{"formula": "Cd2BeTe3", "sg": "P3m1", "case": "-1.2% biaxial strain parallel to (0001)", "xc": "PBEsol+D3(BJ)", "total energy per atom referenced to zero strain [meV/atom]": 2.250, "average in-plane stress (σ_xx + σ_yy)/2 (tensile > 0) [GPa]": -0.980}
{"formula": "WO3", "sg": "Pbcn", "case": "+0.5% uniaxial strain along [100]", "xc": "r²SCAN", "total energy per atom referenced to zero strain [meV/atom]": 0.267, "applied uniaxial stress (σ > 0 for tension) [GPa]": 0.467}
{"formula": "AlSc3N4", "sg": "Pm-3m", "case": "+3% biaxial strain parallel to (001)", "xc": "GGA-PBEsol", "total energy per atom referenced to zero strain [meV/atom]": 24.39, "average in-plane stress (σ_xx + σ_yy)/2 (tensile > 0) [GPa]": 11.71}
{"formula": "Ba2ReH7", "sg": "Cm", "case": "+1.6% biaxial strain in the (001) plane, other dimensions held", "xc": "r²SCAN", "total energy per atom referenced to zero strain [meV/atom]": 2.186, "average in-plane stress (σ_xx + σ_yy)/2 (tensile > 0) [GPa]": 1.475}
{"formula": "alpha-As2Se3", "case": "-1% axial strain in the [001] direction", "xc": "r2SCAN+D3(BJ)", "total energy per atom referenced to zero strain [meV/atom]": 0.688, "applied uniaxial stress (σ > 0 for tension) [GPa]": -0.816}
{"formula": "CdHg2ZnTeS3", "sg": "Amm2", "case": "+6.75% shear strain between [010] and [001]", "xc": "r²SCAN", "total energy per atom referenced to zero strain [meV/atom]": 10.38, "tangential stress [GPa]": 1.867}
{"formula": "YHBrI", "sg": "P63mc", "case": "uniaxially strained by +2% along [0001], zero transverse strain", "xc": "DFT-LDA", "total energy per atom referenced to zero strain [meV/atom]": 0.651, "applied uniaxial stress (σ > 0 for tension) [GPa]": 0.525}
{"formula": "TlYSSe", "sg": "P-6m2", "case": "uniaxially strained by -3.6% along [0001], zero transverse strain", "xc": "PET-MAD-S 1.6 (machine-learned potential)", "total energy per atom referenced to zero strain [meV/atom]": 8.335, "applied uniaxial stress (σ > 0 for tension) [GPa]": -2.748}
{"formula": "tetragonal YNbO4", "sg": "I41/a", "case": "+1.5% uniaxial strain along [001], other dimensions held", "xc": "GGA-PBEsol", "total energy per atom referenced to zero strain [meV/atom]": 1.753, "applied uniaxial stress (σ > 0 for tension) [GPa]": 3.027}
{"formula": "TiSi3C4", "sg": "Pmm2", "case": "+1% biaxial strain parallel to (001)", "xc": "r²SCAN", "total energy per atom referenced to zero strain [meV/atom]": 2.391, "average in-plane stress (σ_xx + σ_yy)/2 (tensile > 0) [GPa]": 3.436}
{"formula": "W5Ta", "sg": "Cmmm", "case": "-2.4% axial strain in the [001] direction", "xc": "EAM (force field)", "total energy per atom referenced to zero strain [meV/atom]": 10.87, "applied uniaxial stress (σ > 0 for tension) [GPa]": -8.875}
{"formula": "SnZrO4", "sg": "I-4m2", "case": "+1.6% biaxial strain parallel to (001)", "xc": "GGA-PBEsol", "total energy per atom referenced to zero strain [meV/atom]": 4.981, "average in-plane stress (σ_xx + σ_yy)/2 (tensile > 0) [GPa]": 3.684}